Computed values

We ran ωB97X-D3(BJ) on the reactant complex of the gas-phase oxidative addition Cu(acac) + HI → CuH(acac)I (singlet; acac: acetylacetonate) and found that its I-H distance (bond that the reaction breaks) is 1.61 Å, its I-H Mayer bond order (bond that the reaction breaks) is 0.95, its Cu-I distance (bond that the reaction forms) is 2.46 Å, its Cu-I Mayer bond order (bond that the reaction forms) is 0.62, its Cu-H distance (bond that the reaction forms) is 3.14 Å and its Cu-H Mayer bond order (bond that the reaction forms) is 0.00.